DFT results

Formula	Space group	Case	Theory	Remark	Result	expt.
monoclinic SnAl₂GaRhSc₃Ge	Pm	-	DFT (r2SCAN)	-	a-axis lattice constant 6.780 Å; unit-cell parameter b 4.110 Å; c 6.798 Å; D_calc 5.576 g/cm³; mean nearest-neighbor separation 2.665 Å	-
perovskite TiCdO₃	Pnma	-	GW (G₀W₀@HSE06)	-	median of the energy distribution of optical transitions 7.124 eV	-
HP-clinoenstatite MgSiO₃	-	shear strain of +3.6% between the [001] and [010] directions	SCAN0	-	calculated band gap 7.81 eV	unstrained MgSiO3 (enstatite, Pbca): band gap 8.8 eV (300 K, normal-incidence specular reflectance)
Nb8Ru3Cu5	P4mm	-	MACE-MPA-0 (machine-learned potential)	-	bulk elastic modulus 157 GPa	-
skippenite (Bi₂Se₂Te)	R3̄m	-	rev-vdW-DF2	-	absorption edge at α = 10 μm⁻¹ 1.114 eV; R at 589 nm 67.78 %; real refractive index (589 nm) 5.170; absorption index k at 589 nm 5.110; real refractive index (193 nm) 1.119; absorption index k at 193 nm 1.101	-
monoclinic GaAlAg₂O₄	P2/m	-	optB86b-vdW	-	cell volume per atom 11.6 Å3/atom	-
tetragonal Au₄TaMg₃	P4/mmm	in the unit cell of Mg₃HfAu₄	DFT (PBEsol)	-	elastic constant C33 121.2 GPa; elastic constant C44 64.00 GPa; νH 0.328; speed of sound (longitudinal, polycrystalline) 3.427 km/s; shear sound speed (polycrystalline) 1.734 km/s; Debye temperature ΘD from the average sound velocity 221.9 K	-
orthorhombic Ni₂Co₃Fe₃	Immm	-	DFT (PBEsol)	-	E_form 0.00 eV atom⁻¹	-
hexagonal Pb₃Pd₂Hf₃	P6̄2m	-	rev-vdW-DF2	doubtful: it includes the strain energy of another functional's geometry	E_form -0.26 eV atom⁻¹	-
tetragonal NbF₄	I4/mmm	-	r2SCAN+D3(BJ)	-	a-axis lattice constant 4.074 Å; c 7.916 Å; D_calc 4.268 g/cm³; mean nearest-neighbor separation 1.939 Å; shortest Nb–neighbor distance in the first coordination shell 1.874 Å; distance from niobium to the furthest atom in its first coordination sphere 2.037 Å	a = 4.083 Å (SnF4 type), density 4.01 g/cm³ (tetragonal, 298 K)
trigonal Al₆Eu₂CaGe₆	P3̄1m	-4.5% (0001) biaxial strain, out-of-plane dimension fixed	MACE-MPA-0 (machine-learned potential)	-	energy difference ΔE with respect to the unstrained lattice 43.00 meV/atom; average in-plane normal stress (+ tensile, − compressive) -7.799 GPa	-
monoclinic C₆Br₄O₆Ru₂	C2/m	shear strain of +1.2% between the [100] and [010] directions	HSE06+D3	doubtful	electron effective mass m* 3.36 m_e	-